Computed values

According to HSE06, La$_{3}$FeBi [R3m, #160] ((0001)-plane biaxial strain: -1%) has a theoretical E$_{gap}$ of 0.0 eV. At the AM05 level, BaRuIn$_{3}$ [Pm$\bar{3}$m, #221] shows an electronic density of states near the Fermi level (within about 0.2 eV) of 0.609 states/eV per atom. At the r2SCAN+rVV10 level, Sc$_{2}$CuAgSn$_{2}$S$_{6}$ [Cm, #8] shows a directional harmonic mean hole mass ⟨1/m$_{h}$*⟩⁻¹ of 0.574 m_0. According to SCAN+rVV10, C15 ZrCr$_{2}$ has an electronic density of states near the Fermi level (within about 0.2 eV) of 0.644 states/eV per atom. According to PBEsol, Sc$_{3}$GeTe$_{2}$ [Immm, #71] has a ΔE$_{f}$ of -1.1 eV/atom. At the LAK level, Au$_{2}$Cu$_{3}$ [R$\bar{3}$m, #166] shows a ΔE$_{f}$ of 0.0 eV/atom. At the PBEsol level, C15b ZrNi$_{5}$ (remark: without LO-TO splitting) shows a highest Γ-point phonon frequency of 415 1/cm. At the HSE06 level, Li1 N1 O2 [Amm2] (remark: doubtful: it relaxed to a cell whose proportions differ from the given one's by over 8%) shows a volume per atom of 13 Å³ per atom.